First-principles data

| Compound | Space group | Case | Method | Result |
|---|---|---|---|---|
| Ti2CN | #164 | - | DFT-PBE | lattice constant a 2.990 Å; lattice constant c 5.140 Å; density 5.080 g/cm³; mean distance to the nearest neighbour 2.147 Å; shortest distance from N to its first shell of neighbours 2.163 Å; longest distance from N to its first shell of neighbours 2.163 Å |
| Ti2Nb2CN3 | #47 | +1% [010] uniaxial strain | DFT-PBEsol | lattice constant a 3.051 Å; lattice constant b 4.356 Å; lattice constant c 6.127 Å; density 6.843 g/cm³; mean distance to the nearest neighbour 2.152 Å; shortest distance from C to its first shell of neighbours 2.133 Å |
| Cs4Cu6Te5 | P31m | - | DFT-PBE | lattice constant a 10.69 Å; lattice constant c 6.246 Å; density 4.163 g/cm³; mean distance to the nearest neighbour 2.825 Å; shortest distance from Te to its first shell of neighbours 2.454 Å; longest distance from Te to its first shell of neighbours 2.476 Å |
| Ge3Si | #156 | +2.4% [11-20] uniaxial strain | DFT-PBEsol | lattice constant a 3.963 Å; lattice constant c 19.53 Å; density 4.543 g/cm³; mean distance to the nearest neighbour 2.427 Å; shortest distance from Ge to its first shell of neighbours 2.420 Å; longest distance from Ge to its first shell of neighbours 2.475 Å |
| GaBP2 | #156 | - | DFT-PBEsol | lattice constant a 3.488 Å; lattice constant c 5.907 Å; density 3.801 g/cm³; mean distance to the nearest neighbour 2.074 Å |
| NaLiI2O6 | Pc | - | DFT-PBEsol | lattice constant a 5.538 Å; lattice constant b 10.28 Å; lattice constant c 7.835 Å; density 3.748 g/cm³; mean distance to the nearest neighbour 1.876 Å; β of the conventional cell 131.0 ° |
| NbWS4 | Cm | - | PBE+D3(BJ) | lattice constant a 11.92 Å; lattice constant b 3.230 Å; lattice constant c 5.611 Å; density 6.308 g/cm³; mean distance to the nearest neighbour 2.417 Å; β of the conventional cell 99.19 ° |
| HfZrCN | #160 | - | DFT-PBEsol | lattice constant a 3.241 Å; lattice constant c 15.89 Å; density 10.20 g/cm³; mean distance to the nearest neighbour 2.281 Å; shortest distance from Zr to its first shell of neighbours 2.299 Å; longest distance from Zr to its first shell of neighbours 2.318 Å |
| HfReS2Te2 | #44 | (001) biaxial strain, ε = -2% | DFT-PBE | lattice constant a 6.755 Å; lattice constant b 7.994 Å; lattice constant c 10.91 Å; density 7.711 g/cm³; mean distance to the nearest neighbour 2.544 Å; shortest distance from Hf to its first shell of neighbours 2.439 Å |
| IrCo2 | Immm | - | DFT-PBE | lattice constant a 2.626 Å; lattice constant b 3.588 Å; lattice constant c 7.653 Å; density 14.28 g/cm³; mean distance to the nearest neighbour 2.539 Å; shortest distance from Co to its first shell of neighbours 2.539 Å |
| GdAuIn4 | #63 | - | PBE+U | lattice constant a 4.493 Å; lattice constant b 17.23 Å; lattice constant c 7.749 Å |
| AlBN2 | #160 | - | DFT-r2SCAN | lattice constant a 2.853 Å; lattice constant c 13.97 Å; density 3.330 g/cm³; mean distance to the nearest neighbour 1.643 Å; shortest distance from Al to its first shell of neighbours 1.801 Å; longest distance from Al to its first shell of neighbours 1.872 Å |